DFT results

ωB97X-D3(BJ) run on gaseous RuCl(CO)3⁻, singlet, anion of: tricarbonylchlororuthenium finished: zero-point energy = 0.705 eV, lowest harmonic wavenumber = 48 cm-1, highest harmonic wavenumber = 2100 cm-1
ωB97X-D3(BJ) run on gaseous TaH2F⁻, quartet, anion of: fluorodihydridotantalum (remark: a ground state's spin is unsure) finished: zero-point energy = 0.293 eV
ωB97X-D3(BJ) run on gaseous SnH2Ph⁻, singlet, anion of: dihydrido(phenyl)tin finished: zero-point energy = 2.767 eV
ωB97X-D3(BJ) run on gaseous GaF3(NHMe2)⁺, doublet, in loosely held pieces, cation of: (dimethylamine)trifluorogallium finished: zero-point energy = 2.666 eV
ωB97X-D3(BJ) run on gaseous MoCl3(OMe)⁻, quartet, anion of: trichloro(methoxo)molybdenum finished: zero-point energy = 1.219 eV
ωB97X-D3(BJ) run on gaseous AlH2(OSiH3)⁻, doublet, anion of: dihydrido(siloxo)aluminium finished: zero-point energy = 1.118 eV, lowest harmonic wavenumber = 34 cm-1, highest harmonic wavenumber = 2182 cm-1
ωB97X-D3(BJ) run on gaseous BH3(NMe3), name: trihydrido(trimethylamine)boron finished: zero-point energy = 4.243 eV
ωB97X-D3(BJ) run on gaseous AsH2(NH2), name: aminoarsine finished: zero-point energy = 1.149 eV, lowest harmonic wavenumber = 289 cm-1, highest harmonic wavenumber = 3667 cm-1
ωB97X-D3(BJ) run on gaseous ZrO(OH)2⁺, doublet, cation of: dihydroxooxozirconium finished: zero-point energy = 0.765 eV, lowest harmonic wavenumber = 117 cm-1, highest harmonic wavenumber = 3890 cm-1
ωB97X-D3(BJ) run on gaseous Zn(OEt)⁻, singlet, anion of: ethoxozinc finished: zero-point energy = 1.845 eV
ωB97X-D3(BJ) run on gaseous ZnMe(OtBu)⁺, doublet, cation of: (tert-butoxo)(methyl)zinc finished: zero-point energy = 4.357 eV
ωB97X-D3(BJ) run on gaseous FeF2(CO), name: carbonyldifluoroiron finished: zero-point energy = 0.279 eV, lowest harmonic wavenumber = 42 cm-1, highest harmonic wavenumber = 2288 cm-1
ωB97X-D3(BJ) run on gaseous ClO2F⁺, doublet, in loosely held pieces, cation of: fluorodioxochlorine finished: zero-point energy = 0.220 eV
ωB97X-D3(BJ) run on gaseous VOCl, name: chlorooxovanadium finished: zero-point energy = 0.099 eV
ωB97X-D3(BJ) run on gaseous TeCl(NHMe), name: chloro(methylamido)tellurium finished: zero-point energy = 1.523 eV, lowest harmonic wavenumber = 89 cm-1, highest harmonic wavenumber = 3611 cm-1
ωB97X-D3(BJ) run on gaseous SiMe2(OSiMe3)⁺, singlet, cation of: dimethyl(trimethylsiloxo)silicon finished: zero-point energy = 5.184 eV